DFT results

CCSD(T)//ωB97X-D3(BJ) gives gas-phase abstraction from Al(CH3)2Cl by CH3 to form Al(CH2)(CH3)Cl and CH4 a ΔH_rxn at 298 K of -25.3 kJ mol⁻¹.

r2SCAN+rVV10//PBE0-D3(BJ) predicts that the gas-phase reaction CH3CH2CH2N(CH3)CH3 → HN(CH3)2 + CH3CHCH2 (remark: not checked against measurements) has an enthalpy of reaction at 298 K of 80.7 kJ mol⁻¹.

ωB97M-V//ωB97X-D3(BJ) predicts that the insertion channel of the gas-phase SiH2 + HfF4 reaction leading to Hf(SiH2F)F3 (remark: this method missed its lab check on transition metals' reaction enthalpies) has a ΔH_rxn at 298 K of -111.5 kJ mol⁻¹, a free enthalpy of reaction Δ_rG at 100 °C and 1 bar of -62.8 kJ mol⁻¹, a free enthalpy of reaction Δ_rG at 200 °C and 1 bar of -48.8 kJ mol⁻¹, a free enthalpy of reaction Δ_rG at 300 °C and 1 bar of -34.7 kJ mol⁻¹ and a free enthalpy of reaction Δ_rG at 400 °C and 1 bar of -20.6 kJ mol⁻¹.

r2SCAN-D4//PBE0-D3(BJ) gives the gas-phase reaction SiH3(StBu) → SiH3(SH) + Me2C=CH2 (remark: not checked against measurements) an enthalpy of reaction at 298 K of 74.5 kJ mol⁻¹.